DFT results

Q: What does MGGAC give for the (010) face of Bi2SnBa2 (space group Immm, no. 71) (11.1 Å slab)?
A: The electron work function is 3.7 eV.

Q: What does GGA-PBEsol give for Ge substituting for vanadium in VCsCl6 (space group F-43m, no. 216) (sublattice concentration 1/4)?
A: The energy of substitution is 2.7 eV.